First-principles data

[HSE06-D3(BJ)//r2SCAN+rVV10] a-SiO2 with a surface OH coverage of 4.1 per nm², reaction O-[C4H12NSi]* + Mo(NtBu)2(NMe2)2 → O-Mo(NtBu)2(NMe2)* + [C4H12NSi]NMe2 (Mo(NtBu)2(NMe2)2 = bis(tert-butylimido)bis(dimethylamido)molybdenum) at a full inhibitor layer of bis(dimethylamino)dimethylsilane (bound by SiMe2(NMe2)2 + H* → SiC4H12N* + C2H7N; 2.1 per nm²), 1.45 nm² cell (remark: not checked against measurements; one patch of a glass that a learned potential made; the slab has a lower form): reaction energy (from the separated reactants to the adsorbed products) = 0.67 eV, reaction energy (from the separated reactants to the separated products) = 0.11 eV
[non-spin-polarized r2SCAN+rVV10//rev-vdW-DF2] Ru(CH2CHCH2)_ads → Ru_ads + CH2CHCH2_ads on ruthenium (0001) (remark: the same calculation in rev-vdW-DF2 missed its lab check; these minima needn't be the lowest): forward barrier from the local minimum just before the transition state = 0.136 eV, reverse barrier from the local minimum just after the transition state = -0.006 eV
[r2SCAN meta-GGA] calcium-doped Hf0.5Zr0.5O2 in the polar Pca2_1 phase, Ca on 3.12% of cation sites with compensating V_O on 1.56% of O sites, clamped to the polar phase's (111) plane at -1% biaxial strain, in its own lowest orientation, one quasi-random Zr16Hf15CaO63 cell (remark: not checked against measurements): energy relative to the polar Pca21 film = 0.0 meV per formula unit
[optB88-vdW//rev-vdW-DF2] CH4 adsorbed on Si-terminated TiSi(210) (axes b < c < a) (remark: the same calculation in rev-vdW-DF2 missed its lab check): adsorption energy (negative if bound) = -0.27 eV
[r2SCAN with HSE06 band edges] HZO [#65], Cu interstitial (remark: a lower state may be missing; such peaks were too low in GaN): emission peak if radiative (electron capture at charge +2) = 1.80 eV
[HSE06 ΔSCF on r2SCAN geometries] low-density a-InGaZnO4 (ρ = 5.53 g/cm³), O atom (of a hydroxyl; neighbours In at 2.08 Å (which has 4 O), In at 2.15 Å (5 O); H at 0.981 Å; 0.98 Å from the defect) at an O vacancy holding two H (charge +2; as one H on metal and a hydroxyl; the missing O was bonded to 4 In; nearest metals In at 2.3 Å, In at 2.3 Å, In at 2.3 Å, In at 2.6 Å and Ga at 3.6 Å) (remark: a learned potential made the glass; without the cell's charged background, about 0.2 eV higher per unit of positive charge): core-level O 1s binding-energy shift (relative to its element's mean in the defect-free film) = 1.11 eV
[rev-vdW-DF2] dimerized Si(100) slab (2×1 reconstruction, one terminal H per dimer atom), band of the symmetric C-H stretch of CH3 bonded to N (one mode per cell) at the reacting site after the step Si-H* + Hf(NEtMe)4 → Si-NEtMe* + HfH(NEtMe)3, 1.2 nm² cell (remark: the product may have lower forms): mean length of the stretching bonds = 1.110 Å
[r2SCAN meta-GGA] Li2AgAl [#216] (remark: not checked against measurements): electron-phonon coupling constant λ = 0.371, transport electron-phonon coupling constant λ_tr = 0.375, logarithmic average phonon energy ω_log = 19.5 meV